Relaxed structures from a DFT study of S on As's site at the As core of the 30° Shockley partial in AlAs (F-43m)

They can include metastable forms and reference structures, such as a clean host or a free molecule. Learned potentials proposed many of the starting structures, and made any amorphous part.

The defect in the dipole's cell (Al288As287S, charge +1), relaxed in r2SCAN:
576
Lattice="21.4726 -19.6914 0.9582 20.3661 19.6914 -0.876 0 0 16.0645" pbc="T T T"
As 12.513 9.405 -0.373
Al 14.847 10.217 -0.255
Al 28.775 10.265 -0.309
As 17.207 6.132 -0.203
As 24.189 6.141 -0.168
Al 19.531 6.949 -0.169
Al 26.493 6.971 -0.226
As 19.513 9.409 -0.187
As 26.471 9.424 -0.23
Al 21.834 10.231 -0.18
As 14.874 12.687 -0.235
Al 17.21 13.502 -0.159
Al 24.164 13.515 -0.173
As 21.948 2.859 -0.087
Al 17.265 3.672 -0.133
Al 24.249 3.687 -0.111
As 21.845 12.691 -0.148
As 17.27 15.967 -0.074
As 24.206 15.975 -0.094
Al 22.085 0.404 0.035
Al 19.609 16.801 -0.048
Al 15.088 0.397 0.052
Al 26.913 -2.876 0.235
As 12.769 -0.434 0.157
Al 12.961 -2.886 0.28
As 29.341 -6.962 0.388
As 31.688 -3.613 0.375
Al 10.701 -6.152 0.474
Al 31.669 -6.113 0.478
As 10.662 -3.688 0.506
As 8.399 -6.982 0.601
Al 6.159 -2.892 0.736
Al 34.052 -2.902 0.778
As 6.37 -0.432 0.892
Al 4.057 0.413 0.955
As 34.324 -0.429 1.101
As 41.251 -0.425 1.06
Al 38.968 0.422 1.116
As 4.258 2.87 1.206
Al 6.616 3.657 1.28
Al 34.607 3.79 1.429
As 6.663 6.126 1.372
Al 32.255 0.672 1.512
As 34.595 6.222 1.491
As 32.28 3.047 1.641
Al 9.004 6.919 1.556
Al 11.346 10.246 1.612
As 11.395 2.775 1.694
As 13.693 6.111 1.716
Al 29.951 7.014 1.662
As 29.943 9.453 1.678
Al 13.735 3.64 1.797
Al 27.692 3.711 1.826
As 20.706 6.135 1.845
As 27.658 6.16 1.779
Al 16.026 6.938 1.793
Al 23.018 6.954 1.837
As 16.017 9.404 1.765
As 22.991 9.408 1.824
Al 18.346 10.222 1.819
Al 25.303 10.226 1.787
As 18.365 12.685 1.849
As 25.296 12.676 1.823
As 18.461 2.861 1.889
As 25.412 2.86 1.907
Al 20.772 3.68 1.906
Al 20.691 13.508 1.869
As 20.741 15.97 1.949
Al 23.065 16.809 1.933
As 16.335 -0.425 2.03
Al 18.623 0.408 2.021
Al 25.569 0.408 2.034
As 23.27 -0.422 2.055
As 30.195 -0.409 2.051
As 18.764 -16.81 2.193
Al 21.089 -15.982 2.163
As 21.148 -13.522 2.242
Al 21.144 -6.147 2.249
As 21.087 -3.689 2.18
Al 16.444 -2.879 2.186
Al 23.401 -2.878 2.19
Al 11.646 0.362 2.233
Al 16.547 -12.672 2.291
Al 23.476 -12.705 2.255
As 16.537 -10.225 2.321
As 23.496 -10.243 2.283
Al 18.854 -9.413 2.279
Al 25.827 -9.439 2.334
As 18.828 -6.959 2.261
As 25.82 -6.971 2.304
Al 14.192 -6.171 2.323
As 14.152 -3.72 2.259
As 28.116 -3.684 2.285
Al 30.45 -2.876 2.336
Al 11.9 -9.454 2.422
As 11.893 -7.019 2.421
Al 28.148 -6.158 2.374
As 30.495 -10.289 2.472
As 32.836 -6.958 2.519
Al 7.24 -6.206 2.635
Al 9.545 -3.007 2.622
Al 35.18 -6.177 2.72
As 7.235 -3.766 2.724
As 35.227 -3.7 2.8
Al 37.586 -2.894 2.894
As 2.851 -0.416 2.935
Al 0.56 0.42 2.999
Al 7.369 0.419 3.012
As 37.758 -0.425 3.093
Al 35.496 0.47 3.149
As 9.551 -0.614 3.266
As 7.782 2.846 3.31
As 35.673 2.91 3.426
Al 33.442 7.014 3.525
Al 10.171 3.588 3.633
As 10.175 6.074 3.598
As 12.512 9.409 3.643
Al 31.085 3.803 3.675
As 31.119 6.23 3.661
Al 12.507 6.928 3.698
Al 28.773 10.238 3.703
As 14.97 2.853 3.829
As 28.842 2.896 3.849
As 17.218 6.139 3.813
As 24.184 6.137 3.846
Al 19.539 6.952 3.847
Al 26.487 6.966 3.793
As 19.515 9.41 3.829
As 26.465 9.414 3.785
Al 14.845 10.226 3.761
Al 21.834 10.227 3.837
As 14.867 12.699 3.782
Al 24.154 13.506 3.845
As 21.943 2.857 3.927
Al 17.286 3.683 3.881
Al 24.241 3.684 3.906
As 21.838 12.684 3.869
Al 17.204 13.507 3.856
As 17.254 15.973 3.942
As 24.18 15.962 3.922
As 19.786 -0.417 4.049
Al 15.241 0.408 4.044
Al 22.084 0.402 4.042
Al 28.993 0.459 4.031
Al 19.593 16.805 3.967
As 12.998 -0.469 4.115
As 26.727 -0.426 4.073
As 22.227 -16.812 4.163
Al 17.634 -15.969 4.216
Al 24.566 -15.989 4.179
As 17.609 -3.694 4.202
As 24.584 -3.696 4.221
Al 19.913 -2.872 4.176
As 17.674 -13.513 4.291
As 24.63 -13.528 4.262
Al 19.996 -12.695 4.257
Al 26.973 -12.739 4.339
As 20.006 -10.237 4.286
Al 15.376 -9.422 4.341
Al 22.329 -9.425 4.287
As 15.354 -6.973 4.328
As 22.312 -6.964 4.267
Al 24.636 -6.159 4.297
Al 17.663 -6.148 4.27
Al 13.018 -2.931 4.284
Al 26.905 -2.884 4.263
As 26.997 -10.265 4.353
As 13.063 -10.241 4.424
As 29.337 -6.966 4.409
As 31.685 -3.625 4.414
Al 29.329 -9.449 4.459
Al 10.751 -6.309 4.472
Al 31.667 -6.126 4.502
As 10.783 -3.903 4.484
As 8.407 -7.015 4.614
Al 6.118 -2.885 4.752
Al 34.046 -2.894 4.808
As 6.181 -0.424 4.957
Al 3.936 0.433 4.994
As 34.295 -0.417 5.13
As 41.201 -0.419 5.065
Al 38.91 0.422 5.13
As 4.239 2.881 5.231
Al 6.612 3.652 5.324
As 6.659 6.123 5.404
Al 34.595 3.788 5.474
As 34.589 6.221 5.524
Al 9.002 6.917 5.577
Al 11.345 10.245 5.631
Al 32.24 0.673 5.662
As 11.447 2.806 5.687
As 32.266 3.052 5.681
As 13.709 6.132 5.727
Al 29.944 7.017 5.689
As 29.942 9.451 5.695
As 9.616 -0.631 5.832
Al 13.766 3.669 5.804
As 27.652 6.161 5.797
Al 16.037 6.95 5.806
As 16.021 9.413 5.778
As 22.995 9.41 5.841
Al 18.349 10.226 5.834
Al 25.308 10.229 5.804
As 25.306 12.681 5.834
As 18.469 2.863 5.91
As 25.397 2.86 5.923
Al 20.779 3.681 5.927
Al 27.676 3.715 5.862
As 20.711 6.137 5.863
Al 23.023 6.955 5.856
As 18.362 12.687 5.861
Al 20.686 13.507 5.883
Al 23.047 16.805 5.945
As 20.728 15.966 5.961
As 16.36 -0.42 6.081
As 23.237 -0.427 6.071
As 30.166 -0.42 6.078
Al 11.814 0.385 6.063
Al 18.643 0.41 6.058
Al 25.525 0.407 6.055
As 18.745 -16.811 6.213
Al 21.073 -15.981 6.179
As 21.079 -3.692 6.201
Al 16.457 -2.876 6.21
Al 23.391 -2.881 6.21
As 21.14 -13.522 6.258
Al 16.541 -12.674 6.317
Al 23.469 -12.706 6.272
As 16.532 -10.226 6.345
As 23.492 -10.244 6.299
Al 18.849 -9.415 6.299
Al 25.824 -9.442 6.35
As 18.823 -6.96 6.283
As 25.815 -6.975 6.32
Al 14.197 -6.174 6.348
Al 21.139 -6.149 6.269
As 14.17 -3.722 6.293
As 28.107 -3.688 6.309
Al 28.143 -6.161 6.396
Al 9.595 -3.032 6.439
Al 30.44 -2.883 6.376
As 30.495 -10.291 6.49
Al 11.907 -9.473 6.464
As 11.909 -7.046 6.476
As 32.836 -6.96 6.542
Al 7.25 -6.19 6.638
Al 35.175 -6.163 6.742
As 7.265 -3.745 6.709
As 35.215 -3.685 6.833
Al 37.576 -2.885 6.916
Al 7.545 0.339 6.924
As 2.774 -0.423 6.962
Al 0.509 0.426 7.014
As 37.726 -0.418 7.124
Al 35.443 0.456 7.246
As 7.834 2.788 7.313
As 35.658 2.905 7.464
Al 10.2 3.575 7.639
As 10.185 6.066 7.607
Al 33.432 7.013 7.565
Al 31.076 3.809 7.725
As 31.107 6.238 7.681
Al 12.511 6.931 7.712
As 12.514 9.411 7.66
Al 28.775 10.257 7.716
As 14.966 2.86 7.845
As 17.219 6.14 7.828
Al 26.492 6.969 7.818
As 19.517 9.412 7.845
As 26.471 9.419 7.803
Al 14.848 10.226 7.775
As 14.871 12.697 7.793
As 28.831 2.891 7.862
Al 17.283 3.682 7.898
Al 24.247 3.684 7.934
As 24.188 6.139 7.866
Al 19.54 6.953 7.864
Al 21.836 10.23 7.853
As 21.842 12.688 7.882
Al 17.207 13.507 7.871
Al 24.159 13.514 7.853
As 24.195 15.969 7.922
Al 28.943 0.448 8.039
As 21.946 2.858 7.951
As 17.262 15.97 7.952
Al 19.597 16.804 7.983
As 12.895 -0.438 8.12
As 19.785 -0.416 8.09
As 26.679 -0.427 8.074
Al 15.168 0.408 8.055
Al 22.083 0.403 8.077
As 22.213 -16.809 8.177
Al 17.615 -15.973 8.241
Al 24.552 -15.982 8.196
As 17.605 -3.69 8.232
As 24.574 -3.702 8.239
Al 19.91 -2.872 8.202
As 17.67 -13.516 8.313
As 24.625 -13.523 8.28
Al 19.992 -12.698 8.277
As 20.003 -10.24 8.305
Al 22.326 -9.428 8.305
As 22.307 -6.968 8.285
Al 24.63 -6.163 8.314
Al 17.66 -6.145 8.294
Al 12.986 -2.894 8.279
Al 26.89 -2.88 8.284
Al 26.968 -12.731 8.357
As 26.995 -10.261 8.37
Al 15.373 -9.417 8.367
As 15.351 -6.967 8.359
As 29.338 -6.967 8.427
As 31.69 -3.622 8.438
As 13.062 -10.239 8.468
Al 29.329 -9.449 8.475
Al 10.732 -6.212 8.47
Al 31.666 -6.116 8.521
As 10.724 -3.783 8.458
As 8.41 -6.994 8.622
Al 6.141 -2.872 8.745
Al 34.044 -2.827 8.845
As 6.223 -0.413 8.877
Al 3.962 0.425 8.957
As 41.219 -0.423 9.096
Al 38.936 0.419 9.14
As 34.182 -0.367 9.198
As 4.248 2.875 9.229
Al 6.627 3.632 9.308
As 6.665 6.11 9.405
Al 34.543 3.772 9.509
As 34.588 6.213 9.551
Al 9.006 6.911 9.583
Al 11.346 10.247 9.646
As 9.458 -0.553 9.738
As 11.44 2.806 9.706
As 32.235 3.031 9.68
As 13.708 6.131 9.743
Al 29.944 7.038 9.706
As 29.938 9.476 9.712
Al 13.752 3.666 9.819
As 27.66 6.158 9.818
Al 16.035 6.95 9.821
As 16.023 9.414 9.793
Al 18.351 10.229 9.849
Al 25.308 10.235 9.819
As 25.306 12.686 9.846
As 18.459 2.862 9.929
As 25.414 2.862 9.949
Al 20.772 3.678 9.947
Al 27.704 3.704 9.896
As 20.709 6.135 9.881
Al 23.022 6.955 9.874
As 22.996 9.411 9.857
As 18.368 12.691 9.878
Al 20.694 13.513 9.898
As 30.075 -0.436 10.012
As 20.746 15.973 9.976
Al 23.072 16.811 9.953
As 16.298 -0.412 10.102
As 23.246 -0.424 10.101
Al 11.632 0.358 10.072
Al 18.6 0.409 10.079
Al 25.539 0.407 10.086
As 18.749 -16.814 10.226
Al 21.072 -15.982 10.196
As 21.078 -3.692 10.223
Al 16.428 -2.866 10.228
Al 23.391 -2.88 10.23
As 21.142 -13.524 10.275
Al 16.534 -12.675 10.337
Al 23.469 -12.707 10.291
As 23.491 -10.247 10.316
Al 18.849 -9.415 10.318
As 18.823 -6.96 10.303
As 25.811 -6.981 10.336
Al 21.139 -6.149 10.288
As 14.13 -3.692 10.305
As 28.091 -3.702 10.322
Al 32.203 0.678 10.334
As 16.534 -10.225 10.365
Al 25.821 -9.445 10.367
Al 28.136 -6.166 10.41
Al 14.179 -6.144 10.365
Al 9.537 -2.856 10.424
Al 30.407 -2.851 10.366
As 30.497 -10.294 10.504
Al 11.89 -9.413 10.482
As 11.873 -6.968 10.492
As 32.84 -6.959 10.556
Al 7.248 -6.179 10.645
As 7.263 -3.741 10.711
Al 35.182 -6.168 10.751
As 35.239 -3.699 10.828
Al 37.596 -2.889 10.929
Al 7.545 0.367 10.872
As 2.852 -0.417 10.978
Al 0.562 0.419 11.036
As 37.803 -0.431 11.132
Al 35.514 0.387 11.201
As 7.809 2.81 11.328
As 35.667 2.86 11.459
Al 10.172 3.58 11.632
As 10.181 6.069 11.626
Al 33.428 7.042 11.57
Al 31.138 3.848 11.722
As 31.106 6.276 11.701
Al 12.508 6.927 11.726
As 12.515 9.408 11.676
Al 28.776 10.27 11.736
As 17.212 6.135 11.845
Al 26.495 6.975 11.829
As 26.471 9.428 11.819
Al 14.848 10.224 11.79
As 14.874 12.694 11.808
As 14.947 2.855 11.863
As 28.892 2.87 11.882
Al 17.269 3.676 11.917
Al 24.247 3.684 11.948
As 24.19 6.141 11.883
Al 19.535 6.951 11.881
As 19.516 9.411 11.861
Al 21.837 10.232 11.868
As 21.847 12.692 11.898
Al 17.21 13.506 11.889
Al 24.166 13.517 11.868
As 24.206 15.975 11.942
As 21.944 2.858 11.967
As 17.272 15.97 11.973
Al 19.61 16.804 12.001
As 12.79 -0.43 12.145
As 19.769 -0.414 12.103
As 26.704 -0.423 12.112
Al 15.095 0.403 12.087
Al 22.074 0.403 12.094
Al 28.996 0.397 12.056
As 22.228 -16.812 12.188
Al 17.608 -15.984 12.249
Al 24.569 -15.99 12.202
As 17.592 -3.684 12.244
Al 19.9 -2.869 12.217
As 17.675 -13.525 12.324
As 24.633 -13.529 12.295
Al 19.994 -12.702 12.292
As 20.007 -10.243 12.32
Al 22.329 -9.429 12.322
As 22.311 -6.97 12.301
Al 24.634 -6.161 12.33
Al 17.655 -6.139 12.308
As 24.578 -3.702 12.255
Al 12.954 -2.877 12.307
Al 26.893 -2.876 12.296
Al 26.976 -12.738 12.363
As 27.001 -10.264 12.383
Al 15.372 -9.401 12.379
As 15.342 -6.951 12.37
As 29.345 -6.963 12.438
As 31.703 -3.598 12.427
As 13.057 -10.205 12.474
Al 29.334 -9.447 12.488
Al 10.698 -6.131 12.5
Al 31.67 -6.098 12.527
As 10.653 -3.673 12.475
As 8.401 -6.977 12.64
Al 6.156 -2.882 12.745
Al 34.083 -2.866 12.838
As 6.344 -0.423 12.894
Al 32.285 0.678 12.935
Al 4.05 0.418 12.986
As 41.251 -0.423 13.117
As 34.42 -0.447 13.237
Al 38.96 0.416 13.161
As 4.261 2.874 13.248
Al 6.625 3.654 13.318
As 6.665 6.124 13.427
Al 34.577 3.779 13.481
As 34.602 6.218 13.541
Al 9.007 6.916 13.6
As 11.386 2.775 13.727
As 32.293 3.009 13.694
Al 29.947 7.043 13.722
As 29.938 9.482 13.734
Al 11.346 10.248 13.66
Al 13.727 3.637 13.838
As 13.69 6.108 13.761
As 27.662 6.16 13.829
Al 16.023 6.936 13.838
As 16.017 9.403 13.81
Al 25.311 10.241 13.836
As 18.453 2.861 13.944
Al 27.711 3.704 13.867
As 20.707 6.136 13.896
Al 23.021 6.958 13.888
As 22.997 9.415 13.874
Al 18.346 10.222 13.866
As 18.369 12.686 13.895
As 25.31 12.696 13.867
Al 20.696 13.511 13.915
As 25.42 2.863 13.959
Al 20.768 3.678 13.961
As 20.754 15.973 13.995
Al 23.082 16.81 13.975
As 16.27 -0.413 14.115
As 23.256 -0.423 14.114
As 30.303 -0.358 14.062
Al 18.582 0.407 14.091
Al 25.55 0.409 14.098
As 18.759 -16.814 14.236
Al 21.084 -15.985 14.208
As 21.082 -3.691 14.232
Al 16.416 -2.866 14.243
Al 23.395 -2.879 14.242
Al 11.625 0.354 14.157
As 21.149 -13.525 14.29
Al 16.546 -12.671 14.341
Al 23.476 -12.707 14.304
As 23.498 -10.245 14.331
Al 18.855 -9.413 14.329
As 18.828 -6.959 14.311
As 25.824 -6.97 14.35
Al 21.143 -6.147 14.3
As 14.113 -3.687 14.323
As 28.125 -3.677 14.327
As 16.54 -10.222 14.37
Al 25.829 -9.438 14.378
Al 14.172 -6.14 14.381
Al 28.151 -6.148 14.419
Al 30.446 -2.807 14.36
As 30.498 -10.291 14.521
Al 11.884 -9.394 14.49
As 11.857 -6.94 14.501
Al 9.549 -2.911 14.545
As 32.838 -6.957 14.566
S 9.56 -0.605 14.557
Al 7.255 -6.173 14.671
As 7.257 -3.718 14.743
Al 35.184 -6.183 14.771
As 35.243 -3.715 14.851
Al 37.597 -2.891 14.947
Al 7.508 0.379 14.936
As 2.89 -0.417 14.991
Al 0.59 0.417 15.052
As 37.816 -0.43 15.166
Al 35.556 0.454 15.208
As 7.815 2.808 15.34
As 35.69 2.902 15.465
As 10.178 6.068 15.646
Al 33.438 7.021 15.559
Al 10.176 3.583 15.675
Al 31.114 3.798 15.68
As 31.12 6.232 15.705
Al 12.507 6.924 15.746
As 14.939 2.847 15.881
As 28.865 2.895 15.891
Al 29.044 0.451 16.01
As 19.786 -0.417 16.097
As 26.76 -0.418 16.112
As 22.234 -16.812 16.207
Al 24.572 -15.994 16.22
As 17.601 -3.691 16.246
Al 19.907 -2.872 16.225
Al 17.639 -15.971 16.262
As 17.682 -13.513 16.336
As 24.634 -13.531 16.311
Al 20.002 -12.696 16.305
As 20.012 -10.237 16.333
Al 22.334 -9.424 16.335
As 22.317 -6.964 16.314
Al 24.642 -6.157 16.342
Al 17.66 -6.145 16.315
As 24.592 -3.694 16.267
Al 26.972 -12.728 16.381
As 26.998 -10.257 16.399
Al 15.376 -9.415 16.384
As 15.35 -6.965 16.37
As 13.062 -10.23 16.462
Al 29.332 -9.445 16.504
